DFT results

rev-vdW-DF2 gives Ru2W (I4_1/amd) a density of states within about 0.4 eV of the Fermi level of 0.818 states/eV per atom.
PBEsol+U gives a Hg atom occupying an In lattice site in GaInCuAgSe4 (I-4) (1 out of 4) a calculated gap between filled and empty levels of 0.000 eV.
r²SCAN predicts that a (110) slab of SrBaTe2 (P4/mmm) (10.2 Å thick film) has a surface energy of 0.30 J/m2.
LDA (VWN) gives ZrWMo2S8 (P-6m2) (remark: doubtful: the cell's symmetry or starting geometry may have kept it from a lower structure) a density of states within about 0.4 eV of the Fermi level of 0.137 states/eV per atom.
HSE predicts that a (001) slab of Co3Hf2Si4 (P2_1/c) (7.2 Å thick film) has a calculated band gap of 0.00 eV.
PET-OMAD-S (machine-learned potential) gives AlCdCuS3 (Cm) a shear modulus (Hill average) of 25.33 GPa, a Young's modulus (Hill average) of 68.31 GPa, a Poisson's ratio (Hill average) of 0.349, a longitudinal speed of sound in a polycrystal of 5.135 km/s, a transverse speed of sound in a polycrystal of 2.476 km/s and an elastic Debye temperature of 305.1 K.
OFR2 gives Cu2Pt3Mo (P4/mmm) (remark: doubtful: it includes the strain energy of another functional's geometry) a formation energy of -0.24 eV/atom.
HISS predicts that a (010) slab of Sn2In3Mg (Cmmm) (14.3 Å thick film) (remark: doubtful) has a density of states within about 0.2 eV of the Fermi level of 0.421 states/eV per atom.
optB86b-vdW predicts that CuPtMg4 (I422) has a density of states within about 0.2 eV of the Fermi level of 0.436 states/eV per atom.
PET-OMat-S (machine-learned potential) predicts that Cr3TiTa2P3 (Amm2) has a transverse speed of sound in a polycrystal of 3.783 km/s and an elastic Debye temperature of 531.3 K.
WC gives Ge3Si3C2 (Pmm2) a density of states within about 0.4 eV of the Fermi level of 0.074 states/eV per atom.
r²SCAN gives a S atom occupying a Cl lattice site in a sheet of lithium hexachlorohafnate (1 out of 24) a net spin moment of the cell of 1 μB and a largest spin moment on one atom of 0.656 μB.
HSE predicts that a slab model of the (11-20) surface of V2TiC2 (~7 Å thick, indexed on the ordered crystal's axes, outermost Ti replaced by Mo) has a calculated band gap of 0.00 eV.
r²SCAN gives La4SbTe2S (P2/m) a lattice constant a of 7.762 Å, a lattice constant b of 4.477 Å, a lattice constant c of 7.883 Å, a density of 6.190 g/cm³, a mean distance to the nearest neighbour of 3.104 Å and a mean distance from S to its 6 nearest neighbours of 3.023 Å.
r²SCAN predicts that the (110) surface of Fe3PtNi2 (P4/mmm) (5.5 Å film) has a net magnetic moment of 1.90 μB/atom.
mBEEF gives a Bi atom occupying a Se lattice site (site 3 of 6) in MoWNbSe6 (Cm) (1 out of 18) a density of states within about 0.4 eV of the Fermi level of 0.351 states/eV per atom.